First-principles data

Task: estimate the transition-state theory on optB88-vdW//r2SCAN+rVV10 result for the reaction O-H* + MoO2Cl2 → O-MoO2Cl* + HCl at a full inhibitor layer of dichlorodimethylsilane (bound by SiMe2Cl2 + H* → SiC2H6Cl* + HCl; 2.8 per nm²) on amorphous SiO2 surface bearing 4.1 OH groups per nm² (1.45 nm² slab cell, gas phase at 10 Pa) (remark: not checked against measurements; one patch of a glass that a learned potential made; the slab has a lower form; with estimated vibrations).
Answer: Arrhenius activation energy of the surface reaction starting from the adsorbed state at 400 °C 0.80 eV, log10(k/s⁻¹) from the adsorbed state at 400 °C 5.8, log10(k_rev/s⁻¹) at 400 °C 11.3 and log10 of the reaction probability per impingement at T = 400 °C -7.6